Calculated properties

Crystal  Space group  Case  experimental value  Functional  Remark  Result
LaPo  Fm3̄m, cubic  -  -  GGA-PBEsol  doubtful  cell volume per atom 35.0 Å³/atom
SnGe  P4/nmm  -  -  HSE12s  -  N(E) within ~0.2 eV of E_F 0.463 states/eV per atom; mean magnitude of the group velocity on the Fermi surface 11.72 10⁵ m/s
VW₃  Fm3̄m, cubic  -  -  r²SCAN  -  theoretical density 16.44 g/cm³; mean distance to the closest neighbouring atom 2.704 angstrom; a-axis length 6.244 angstrom; V-site bond length averaged over the 8 nearest neighbours 2.704 angstrom
MnY₂Mg₃  P4/mmm, tetragonal  -  -  rMS-RPBEl  doubtful: it relaxed to a cell whose proportions differ from the given one's by over 8%  N(E) within ~0.2 eV of E_F 0.894 states/eV per atom; spin polarization near the Fermi level -22.73 %; maximum local spin moment 4.110 μ_B
Pb3Te4  R-3m  -  -  rVV10  -  formation energy -0.22 eV/atom
PdNb₅  Cmmm, orthorhombic  -  -  AM05  -  cell volume per atom 17.1 Å³/atom
Al₅MoTi₂  I4/mmm, tetragonal  -  -  GGA-PBEsol  -  incompressibility 132 GPa
Rh₄SrMg  F4̄3m, cubic  -  -  GGA-PBEsol  -  theoretical band gap 0.00 eV
ScZr2HgN  P4/mmm  -  -  GGA-PBEsol  -  N(E) within ~0.2 eV of E_F 0.574 states/eV per atom; arithmetic mean of the Voigt and Reuss shear moduli 84.06 GPa; E_Hill 212.0 GPa; elastic tensor component C11 294.2 GPa; elastic tensor component C12 93.39 GPa; elastic tensor component C13 76.60 GPa
Rh3Sn  Fmmm  -  -  WC  -  N(E) within ~0.4 eV of E_F 1.102 states/eV per atom
ordered Mg₀.₂₅Hg₀.₂₅Zn₀.₅S  P3m1, trigonal  -  -  TASK  -  hole effective mass m_h* harmonically averaged over directions 0.615 m0
ordered AgBTe₁.₅Se₀.₅  C2, monoclinic  -  -  GGA-PBEsol  -  hole effective mass m_h* harmonically averaged over directions 0.189 m0; arithmetic mean of the Voigt and Reuss shear moduli 23.53 GPa; E_Hill 62.64 GPa; highest Γ-point phonon frequency of the simulation cell 556.4 cm^-1; Poisson's ratio (Voigt–Reuss–Hill average) 0.331; speed of sound (longitudinal, polycrystalline) 3.758 km s⁻¹
Zn₂AuSrGe  I4mm, tetragonal  -  -  GGA-PBEsol  -  bulk resistivity at room temperature 13.1 micro-ohm cm
Au2CrO2  P-3m1  on the lattice of Ag2CrO2  -  HSE  -  spin polarization near the Fermi level 74.95 %; maximum local spin moment 2.594 μ_B
Ge3S2Se4  P-3m1  -  -  r²SCAN+D3(BJ)  -  cell volume per atom 21.8 Å³/atom
TiTeSe2S2  P-1  +3.6% biaxial strain in the (100) plane  -  rVV10  -  cell volume per atom 25.6 Å³/atom
Cd4Pd2GaAl  P-6m2  on the lattice of Mg4Pd2GaAl  -  r²SCAN  -  bulk resistivity at room temperature 8.0 micro-ohm cm
Ge-I  -  -  thermal conductivity 58.6 W/(m K) (diamond cubic, 298 K)  GGA-PBEsol  -  average κ_L at 300 K 51.20 W/mK; κ_l,avg (300 K, no isotope scattering) 56.84 W/mK
ordered BeHg₂Te₀.₅Se₂.₅  Cm, monoclinic  biaxially strained by -4.5% in the (001) plane  -  PET-OMAD-S+D3(BJ) (machine-learned potential)  -  elastic strain energy 33.34 meV atom⁻¹; average of the two in-plane principal stresses (tension taken as positive) -4.886 GPa
TiRuAl2  F-43m  -  -  TASK  -  hole effective mass m_h* harmonically averaged over directions 0.578 m0
Al₄GeO₈  C2/m, monoclinic  ε_[100] = +2%, uniaxial  -  DFT-LDA  -  theoretical band gap 3.86 eV
Pt₂Co  Immm, orthorhombic  -  -  GGA-PBEsol  without LO-TO splitting  highest optical phonon frequency at Γ 198 cm^-1
GeSi₂  P3̄m1, trigonal  at 2 GPa  -  B3PW91  -  theoretical E_g^dir 2.466 eV
TaVAu6  Cmmm  -  -  HSE  -  N(E) within ~0.2 eV of E_F 0.263 states/eV per atom; spin polarization near the Fermi level 32.73 %; maximum local spin moment 2.683 μ_B